According to DFT-PBEsol, ZrW4TaN6 (P-6m2) has a formation energy from the elements of -0.72 eV per atom.